RuO4 (C2/c): theory against experiment

Density. In the lab it is 3.29 g/cm³ (monoclinic, relative density). Calculations give 3.5 g/cm³ with DFT-r2SCAN, 3.82 g/cm³ with r2SCAN+rVV10, 3.767 g/cm³ with r2SCAN+D3(BJ), 3.51 g/cm³ with r2SCAN+U, 3.55 g/cm³ with optB86b-vdW and 3.347 g/cm³ with HSE06+D3.

Formation energy. Measurements give -240 kJ/mol, or -0.497 eV/atom (formation enthalpy, monoclinic, 298 K). Calculations give -0.685 eV/atom with r2SCAN+rVV10, -0.992 eV/atom with DFT (LDA), -0.764 eV/atom with optB86b-vdW, -0.442 eV/atom with r2SCAN+U and -0.675 eV/atom with DFT-r2SCAN.